compound  space group  case  functional  remark  largest spin moment on one atom [μB]
tetragonal SbSeU  P4/nmm  (100) slab, 6.1 Å film  r²SCAN  doubtful: differences from other cells or methods may come from unequal k-meshes, smearings or other settings  2.512
tetragonal FeIrPt₆  I4/mmm  (100) slab, 3.9 Å film  r²SCAN  doubtful: the result may have an error that comes from the set-up or the analysis  3.527